{"compound": "HfNb₂Sn₂Zr", "space_group": "I4mm", "system": "neutral hafnium monovacancy, 30 atoms/cell", "method": "AM05", "density of electronic states g(E) within roughly 0.4 eV on either side of the Fermi level [states/eV per atom]": 0.717}
{"compound": "LaInO3", "space_group": "P21/m", "method": "DFT (r2SCAN)", "lattice constant a [angstrom]": 6.134, "lattice parameter b [angstrom]": 4.114, "unit cell dimension c [angstrom]": 6.700}
{"compound": "AgCu₉", "space_group": "P4/m", "method": "DFT (r2SCAN)", "density of electronic states g(E) within roughly 0.4 eV on either side of the Fermi level [states/eV per atom]": 0.268}
{"compound": "CaHf2Ir2", "space_group": "I4/mmm", "method": "DFT (PBEsol)", "formation enthalpy [eV per atom]": -0.7}
{"compound": "AlAs₂B (112̄0)", "space_group": "R3m", "system": "thickness t = 7.3 Å", "method": "optB88-vdW", "ionisation energy [eV]": 5.3}
{"compound": "Mg2Cd3Se2Te3", "space_group": "I-4m2", "system": "Bi substituting for Mg, 1 in 6", "method": "r2SCAN+rVV10", "computed largest energy gap near the Fermi level [eV]": 0.876, "computed E_LUMO − E_HOMO [eV]": 0.099}
{"compound": "Pt2NiCuAl4", "space_group": "P4mm", "method": "PBEsol+DMFT", "largest local d moment surviving at long times in the paramagnet [μB]": 0.039, "largest unscreened (instantaneous) d-shell local moment [μB]": 0.914, "quasi-particle mass in units of the bare band mass": 1.028}
{"compound": "CuO₃Y", "space_group": "Pnma", "system": "hafnium at the yttrium position, 1/8 substitution", "method": "GAM", "remark": "doubtful: it includes the strain energy of another functional's geometry", "ΔE_sub [eV]": -1.0}
{"compound": "CuH₆IrK₂ (112̄0)", "space_group": "P3̄m1", "system": "thickness t = 8.4 Å", "method": "DFT (PBEsol)", "computed E_gap [eV]": 1.2}
{"compound": "BaSbAs", "space_group": "P21/m", "method": "hybrid DFT (HSE06)", "computed E_gap [eV]": 0.0}
{"compound": "Cd₅MgS₆", "space_group": "R3", "system": "copper at the cadmium position (site 3 of 3), 1/20 substitution", "method": "HISS", "computed E_LUMO − E_HOMO [eV]": 1.689, "total spin magnetic moment of the cell [μB]": 1, "highest spin magnetic moment among all atomic sites [μB]": 0.648}
{"compound": "Pt₂Pu", "space_group": "Fd3̄m", "system": "tungsten at the plutonium position, 1/8 substitution", "method": "DFT (PBEsol)", "lattice constant a [angstrom]": 7.574, "average nearest-neighbor distance at the 16-coordinate dopant site [angstrom]": 3.198, "change in average atomic volume [%]": -1.064}
{"compound": "CuPd₂Sn₄ (101̄1)", "space_group": "R3̄m", "system": "thickness t = 3.7 Å", "method": "DFT (r2SCAN)", "remark": "doubtful", "density of electronic states g(E) within roughly 0.2 eV on either side of the Fermi level [states/eV per atom]": 0.678}
{"compound": "SSe₃Te₂Zr₃", "space_group": "P3m1", "system": "niobium at the zirconium position (site 3 of 3), 1/12 substitution", "method": "r2SCAN+D3(BJ)", "lattice constant a [angstrom]": 3.799, "unit cell dimension c [angstrom]": 19.03, "average nearest-neighbor distance at the 6-coordinate dopant site [angstrom]": 2.588, "change in average atomic volume [%]": -1.373}
{"compound": "B₂Ta₃", "space_group": "P4/mbm", "system": "iron at the tantalum position (12-fold site), 1/18 substitution", "method": "r2SCAN+rVV10", "density of electronic states g(E) within roughly 0.4 eV on either side of the Fermi level [states/eV per atom]": 0.279, "spin polarization near the Fermi level [%]": 5.31, "total spin magnetic moment of the cell [μB]": 2.269, "highest spin magnetic moment among all atomic sites [μB]": 2.408}
{"compound": "Mg2Zn2Al", "space_group": "P4/mbm", "system": "(100) surface, 16.5 Å film", "method": "N12", "density of electronic states g(E) within roughly 0.2 eV on either side of the Fermi level [states/eV per atom]": 0.426}
{"compound": "AlB2-type uranium diboride", "system": "neutral interstitial carbon atom, 36-atom supercell, U-rich conditions", "method": "DFT (PBEsol)", "formation energy [eV]": 3.3}
{"compound": "Ag₂Ga₃Y₂", "space_group": "C2/m", "method": "DFT (r2SCAN)", "density of electronic states g(E) within roughly 0.4 eV on either side of the Fermi level [states/eV per atom]": 0.426, "G_VRH [GPa]": 44.77, "E_VRH [GPa]": 114.2, "νH": 0.275, "polycrystalline longitudinal sound velocity [km/s]": 4.504, "aggregate shear-wave velocity VS [km/s]": 2.509}
{"compound": "Hf₂Se₆Ti", "system": "2D sheet", "method": "rMS-RPBEl", "ionisation energy [eV]": 5.4}
{"compound": "Y3MnAlS7", "space_group": "P63", "method": "PBEsol+SOC", "remark": "not the ground state", "highest spin magnetic moment among all atomic sites [μB]": 4.157, "largest absolute orbital contribution to an atom's magnetic moment [μB]": 0.005}
{"compound": "ordered CdSe₀.₅Te₀.₅ (110)", "space_group": "I4̄2d", "system": "thickness t = 8.9 Å", "method": "Stillinger-Weber (force field)", "surface energy per unit area [J/m^2]": 0.7}
{"compound": "molybdenum diphosphide", "space_group": "Cmc2₁", "system": "niobium at the molybdenum position, 1/12 substitution", "method": "OFR2", "density of electronic states g(E) within roughly 0.4 eV on either side of the Fermi level [states/eV per atom]": 0.213}
{"compound": "IrScY (101̄0)", "space_group": "P6̄2m", "system": "thickness t = 6.1 Å", "method": "MACE-MPA-0 (machine-learned potential)", "surface energy per unit area [J/m^2]": 1.1}
{"compound": "Ge₂La₅Sb", "space_group": "Fmmm", "system": "neutral native germanium interstitial, 32 atoms/cell", "method": "hybrid DFT (HSE06)", "density of electronic states g(E) within roughly 0.4 eV on either side of the Fermi level [states/eV per atom]": 0.750}
{"compound": "ordered Sn₀.₄₃₇₅Ge₀.₁₂₅Si₀.₄₃₇₅", "space_group": "P2", "system": "bismuth at the tin position (site 4 of 5), 1/14 substitution", "method": "DFT (PBEsol)", "density of electronic states g(E) within roughly 0.4 eV on either side of the Fermi level [states/eV per atom]": 0.185}
{"compound": "PtSe₃TeV", "system": "2D sheet", "method": "DFT (r2SCAN)", "remark": "doubtful", "work function [eV]": 5.3}
{"compound": "Ge₂MgPdSr (100)", "space_group": "I4̄m2", "system": "thickness t = 8.6 Å", "method": "hybrid DFT (HSE06)", "remark": "doubtful", "density of electronic states g(E) within roughly 0.2 eV on either side of the Fermi level [states/eV per atom]": 0.373}
{"compound": "Ba₂Bi₅Ga", "space_group": "I4mm", "method": "DFT (LDA)", "density of electronic states g(E) within roughly 0.4 eV on either side of the Fermi level [states/eV per atom]": 0.508}
{"compound": "BiCa₂Sb₂", "space_group": "C2/m", "method": "hybrid DFT (HSE06)", "computed E_gap [eV]": 0.0}
{"compound": "LuRhSn", "space_group": "P31m", "system": "copper at the rhodium position (next to 6 Lu and 3 Sn), 1/9 substitution", "method": "DFT (r2SCAN)", "density of electronic states g(E) within roughly 0.4 eV on either side of the Fermi level [states/eV per atom]": 0.443}
{"compound": "AlGeTe₃", "space_group": "Cmc2₁", "system": "2D sheet, layer count 1", "method": "vdW-DF2", "density of electronic states g(E) within roughly 0.2 eV on either side of the Fermi level [states/eV per atom]": 0.446}
{"compound": "HgTl (110)", "space_group": "Pm3̄m", "system": "thickness t = 8.0 Å", "method": "DFT (r2SCAN)", "work function [eV]": 3.8}